{"formula": "AlN in the flat-layer P6_3/mmc-type hexagonal structure (planarity imposed), with Li on 8.33% and Ta on 8.33% of cation sites", "case": "zero stress, one Al₄₀Li₄Ta₄N₄₈ special quasirandom structure (SQS)", "xc": "LDA", "remark": "not checked against measurements", "energy relative to the wurtzite phase [meV per formula unit]": 38.3}
{"formula": "Ga-substituted Zn₀.₆₇Mg₀.₃₃O in the rocksalt structure (cation-site occupancy: 4.17% Ga, 2.08% compensating vacancies)", "case": "zero stress, one Zn₂₉Mg₁₆Ga₂O₄₈ special quasirandom structure (SQS)", "xc": "LDA", "remark": "the same calculation in r2SCAN+rVV10 missed its lab check", "energy relative to the wurtzite phase [meV per formula unit]": 19.2}
{"formula": "zinc blende AlN co-doped with 4.17% Li and 4.17% Ta on the cation sites", "case": "zero stress, one Al₄₄Li₂Ta₂N₄₈ special quasirandom structure (SQS)", "xc": "LDA", "remark": "not checked against measurements", "energy relative to the wurtzite phase [meV per formula unit]": 83.9}
{"formula": "zinc blende GaN with Zn on 6.25% of the cation sites and W on 2.08% of the cation sites", "case": "stress-free, one quasi-random Ga44Zn3WN48 cell", "xc": "LDA", "remark": "not checked against measurements", "energy relative to the wurtzite phase [meV per formula unit]": -0.2}
{"formula": "zinc blende AlN with Ca on 12.5% of the cation sites and Sn on 12.5% of the cation sites", "case": "stress-free, one quasi-random Al36Ca6Sn6N48 cell", "xc": "r2SCAN", "remark": "not checked against measurements", "energy relative to the wurtzite phase [meV per formula unit]": 39.6}
{"formula": "zinc blende ZnO co-doped with 4.17% Na and 4.17% Y on the cation sites", "case": "zero stress, one Zn₄₄Na₂Y₂O₄₈ special quasirandom structure (SQS)", "xc": "HSE06 on r2SCAN+rVV10 geometries", "remark": "not checked against measurements", "energy relative to the wurtzite phase [meV per formula unit]": 39.2}
{"formula": "layered hexagonal (held flat) AlN with Sr on 8.33% of the cation sites and Si on 8.33% of the cation sites", "case": "stress-free, one quasi-random Al40Sr4Si4N48 cell", "xc": "PBEsol", "remark": "not checked against measurements", "energy relative to the wurtzite phase [meV per formula unit]": 267.1}
{"formula": "GaN in the flat-layer P6_3/mmc-type hexagonal structure (planarity imposed), with Li on 8.33% and Hf on 16.7% of cation sites", "case": "zero stress, one Ga₃₆Hf₈Li₄N₄₈ special quasirandom structure (SQS)", "xc": "r2SCAN", "remark": "not checked against measurements", "energy relative to the wurtzite phase [meV per formula unit]": 272.5}